formula; system; method; remark; reverse-rate isotope ratio, H over D, at T = 125 °C; reverse-rate isotope ratio, H over D, at T = 400 °C
regular Hf–O bond near the a-HfO2/a-SiO2 interface (model 2); 0.9 Å into the amorphous HfO2 from interface 1, total charge 0, reaction: among the atoms of Hf-O + H2, a step that breaks Hf-O and H-H and forms Hf-O, Hf-H, Hf-O and O-H; r2SCAN + harmonic transition-state theory; "one path at one site in one model; a more direct path may be much lower; may include a change elsewhere in the stack; the end differs between HSE06 and r2SCAN; only H's modes are counted; no tunnelling; not checked against measurements"; 1.5; 1.5
a Ge dangling bond (backed by two Si and one Ge) near the interface of SiO2 on relaxed Si0.75Ge0.25(001); 0.9 Å into the Si0.75Ge0.25 from interface 1, total charge 0, reaction: Ge-H → bare Ge + H in a nearby bond; r2SCAN + harmonic transition-state theory; "one path at one site in one model; the products have a lower arrangement; only H's modes are counted, with one too many at the saddle; no tunnelling; the same calculation in HSE06 missed its lab check"; 1.2; 1.1